Calculated properties

compound & symmetry & method & result \\
\hline
Au4GeBi2 & #11 & DFT-r2SCAN & gold 5d density of states at the Fermi energy per eV per gold atom 0.087; germanium 4s density of states at the Fermi energy per eV per germanium atom 0.056; germanium 4p density of states at the Fermi energy per eV per germanium atom 0.45; bismuth 6s density of states at the Fermi energy per eV per bismuth atom 0.027; bismuth 6p density of states at the Fermi energy per eV per bismuth atom 0.57 \\
AgPdMoO5 & C2/c & DFT-r2SCAN & silver 4d density of states at the Fermi energy per eV per silver atom 0.59; palladium 4d density of states at the Fermi energy per eV per palladium atom 0.55; molybdenum 4d density of states at the Fermi energy per eV per molybdenum atom 0.042; oxygen 2p density of states at the Fermi energy per eV per oxygen atom 0.16 \\
Au2In2Ga & #11 & DFT-r2SCAN & gold 5d density of states at the Fermi energy per eV per gold atom 0.088; indium 5s density of states at the Fermi energy per eV per indium atom 0.091; indium 5p density of states at the Fermi energy per eV per indium atom 0.35; gallium 4s density of states at the Fermi energy per eV per gallium atom 0.13; gallium 4p density of states at the Fermi energy per eV per gallium atom 0.43 \\
Mo5Mn & #65 & DFT-r2SCAN & molybdenum 4d density of states at the Fermi energy per eV per molybdenum atom 0.52; manganese 3d density of states at the Fermi energy per eV per manganese atom 0.47 \\
Pt8Zn2As & P4/mmm & DFT-r2SCAN & platinum 5d density of states at the Fermi energy per eV per platinum atom 0.85; zinc 3d density of states at the Fermi energy per eV per zinc atom 0.014; arsenic 4s density of states at the Fermi energy per eV per arsenic atom 0.028; arsenic 4p density of states at the Fermi energy per eV per arsenic atom 0.27 \\
Pd2CuAl & P4/mmm & DFT-r2SCAN & palladium 4d density of states at the Fermi energy per eV per palladium atom 0.089; copper 3d density of states at the Fermi energy per eV per copper atom 0.062; aluminum 3p density of states at the Fermi energy per eV per aluminum atom 0.21 \\
MgRu2Al3 & #123 & DFT-r2SCAN & ruthenium 4d density of states at the Fermi energy per eV per ruthenium atom 0.30; aluminum 3p density of states at the Fermi energy per eV per aluminum atom 0.15 \\
Mg3Mo2Al18 & #227 & DFT-r2SCAN & molybdenum 4d density of states at the Fermi energy per eV per molybdenum atom 0.58; aluminum 3p density of states at the Fermi energy per eV per aluminum atom 0.15 \\
Ti8NbBi2 & C2/m & DFT-r2SCAN & titanium 3d density of states at the Fermi energy per eV per titanium atom 0.50; niobium 4d density of states at the Fermi energy per eV per niobium atom 0.32; bismuth 6s density of states at the Fermi energy per eV per bismuth atom 0.009; bismuth 6p density of states at the Fermi energy per eV per bismuth atom 0.046 \\
Tb2Ni2Sn & #71 & DFT-r2SCAN & terbium 5d density of states at the Fermi energy per eV per terbium atom 0.68; nickel 3d density of states at the Fermi energy per eV per nickel atom 0.50; tin 5s density of states at the Fermi energy per eV per tin atom 0.029; tin 5p density of states at the Fermi energy per eV per tin atom 0.41 \\
Sc2Mg2Ag2AuTl & P-4m2 & DFT-r2SCAN & scandium 3d density of states at the Fermi energy per eV per scandium atom 1.07; silver 4d density of states at the Fermi energy per eV per silver atom 0.060; gold 5d density of states at the Fermi energy per eV per gold atom 0.078; thallium 6s density of states at the Fermi energy per eV per thallium atom 0.016; thallium 6p density of states at the Fermi energy per eV per thallium atom 0.38 \\
Mo4SiB & #124 & DFT-r2SCAN & molybdenum 4d density of states at the Fermi energy per eV per molybdenum atom 0.89; silicon 3p density of states at the Fermi energy per eV per silicon atom 0.11; boron 2p density of states at the Fermi energy per eV per boron atom 0.11 \\
ScAu6Si2 & #123 & DFT-r2SCAN & scandium 3d density of states at the Fermi energy per eV per scandium atom 0.72; gold 5d density of states at the Fermi energy per eV per gold atom 0.083; silicon 3p density of states at the Fermi energy per eV per silicon atom 0.20 \\
Ca2Pd5Bi3 & #36 & DFT-r2SCAN & calcium 3d density of states at the Fermi energy per eV per calcium atom 0.19; palladium 4d density of states at the Fermi energy per eV per palladium atom 0.24; bismuth 6s density of states at the Fermi energy per eV per bismuth atom 0.036; bismuth 6p density of states at the Fermi energy per eV per bismuth atom 0.52 \\
CaLa4Sn15 & #123 & DFT-r2SCAN & calcium 3d density of states at the Fermi energy per eV per calcium atom 0.25; lanthanum 5d density of states at the Fermi energy per eV per lanthanum atom 0.48; lanthanum 4f density of states at the Fermi energy per eV per lanthanum atom 0.25; tin 5s density of states at the Fermi energy per eV per tin atom 0.083; tin 5p density of states at the Fermi energy per eV per tin atom 0.47 \\
Sc3Pd3Zn2 & #193 & DFT-r2SCAN & scandium 3d density of states at the Fermi energy per eV per scandium atom 1.36; palladium 4d density of states at the Fermi energy per eV per palladium atom 0.16; zinc 3d density of states at the Fermi energy per eV per zinc atom 0.011 \\
MgNi9Sb2 & #123 & DFT-r2SCAN & nickel 3d density of states at the Fermi energy per eV per nickel atom 0.56; antimony 5s density of states at the Fermi energy per eV per antimony atom 0.006; antimony 5p density of states at the Fermi energy per eV per antimony atom 0.17 \\
Mg5IrAg4 & #123 & DFT-r2SCAN & iridium 5d density of states at the Fermi energy per eV per iridium atom 0.31; silver 4d density of states at the Fermi energy per eV per silver atom 0.030 \\
CoPtIrO6 & #163 & r2SCAN+U & cobalt 3d density of states at the Fermi energy per eV per cobalt atom 0.059; platinum 5d density of states at the Fermi energy per eV per platinum atom 0.24; iridium 5d density of states at the Fermi energy per eV per iridium atom 0.22; oxygen 2p density of states at the Fermi energy per eV per oxygen atom 0.14 \\
Sc2Rh5Si & #55 & DFT-r2SCAN & scandium 3d density of states at the Fermi energy per eV per scandium atom 0.19; rhodium 4d density of states at the Fermi energy per eV per rhodium atom 0.60; silicon 3p density of states at the Fermi energy per eV per silicon atom 0.20 \\
Ca5MgIn6 & #71 & DFT-r2SCAN & calcium 3d density of states at the Fermi energy per eV per calcium atom 0.25; indium 5s density of states at the Fermi energy per eV per indium atom 0.046; indium 5p density of states at the Fermi energy per eV per indium atom 0.35 \\
La2RhIn6Sn2 & #123 & DFT-r2SCAN & tin 5p density of states at the Fermi energy per eV per tin atom 0.35 \\
MoAl & #129 & DFT-r2SCAN & molybdenum 4d density of states at the Fermi energy per eV per molybdenum atom 0.55; aluminum 3p density of states at the Fermi energy per eV per aluminum atom 0.20 \\
Fr2Pu3S6 & #12 & r2SCAN+rVV10 & plutonium 6d density of states at the Fermi energy per eV per plutonium atom 0.037; plutonium 5f density of states at the Fermi energy per eV per plutonium atom 1.66; sulfur 3p density of states at the Fermi energy per eV per sulfur atom 0.038 \\